DFT results

Formula  Space group  System  Functional  Enthalpy of formation [eV atom⁻¹]  experiment
Tl₆Se₂S  P3̄  -  HSE06+D3  -0.36  -
chalcopyrite AgGaSe2  I-42d  -  DFT-r2SCAN  -0.54  formation enthalpy -239.4 kJ/mol (298 K, EMF)
MgSi₅  P3  -  DFT-r2SCAN  0.07  -
CaMn₄C₃  P4/mmm  -  DFT-PBEsol  -0.02  -
CuGa3O6  R3  -  DFT-r2SCAN  -1.67  -
Cu₂Au₂TiO₄  P2/m  -  r2SCAN+U  -1.33  -
Al₃B₂  P3  -  DFT-r2SCAN  0.01  -
TaPd2Ge3  I4/mmm  -  DFT-r2SCAN  -0.15  -
SrTi₃Au₅  Pmma  -  DFT-r2SCAN  -0.53  -
Hf2PNSe  P21/m  -  r2SCAN+rVV10  -1.54  -
HgCoF₆  Fm3̄m  -  DFT-r2SCAN  -1.70  -
Fe₆H  P4̄m2  -  DFT-r2SCAN  0.02  -
NiCo₃S₄  R3m  -  r2SCAN+rVV10  -0.41  -
Mg₃TiO₅  R3̄m  -  DFT-r2SCAN  -3.12  -
HfIrSiTe₆  Pmn2₁  -  r2SCAN+rVV10  -0.32  -
CeMgCu₄  F4̄3m  -  DFT-r2SCAN  -0.15  -
CuVO₃  Im3̄  -  r2SCAN+U  -1.74  -
Fe₅Ga₃  I4/mmm  -  DFT-r2SCAN  -0.09  -
CuAl2-type FeSn₂  -  -  DFT-r2SCAN  0.12  -
Ti₆Mn₂₃  Fm3̄m  -  DFT-r2SCAN  -0.01  -
AuInHfF6  P-1  -  DFT-r2SCAN  -3.07  -
MnB₃  C2/m  -  DFT-r2SCAN  -0.24  -
CuFeO₂  P3₂21  -  DFT-HSE06  -1.17  CuFeO2 (R-3m): formation enthalpy -127.3 kcal/mol, or -1.38 eV/atom (single crystal, 298 K)
InZr₃N₅  Pbam  -  DFT-r2SCAN  -1.31  -
Ni₃AgAs₃  Pmmn  -  r2SCAN+rVV10  -0.23  -
Ag₂Cu₃O₆  P1̄  -  DFT-HSE06  -0.22  -
Hg₃P₂  R3̄m  -  r2SCAN+rVV10  0.11  -
Zn3Mo2N4  P3m1  -  DFT-r2SCAN  -0.37  -
NiZr₂O₅  P2₁/c  -  r2SCAN+U  -3.10  -
TlCd₅O(OH)₆F₅  Pm  -  r2SCAN+rVV10  -1.58  -
MnWSiS₆  P3m1  -  r2SCAN+rVV10  -0.78  -
Hf3Te  C2/m  no spin  DFT-r2SCAN  -0.26  -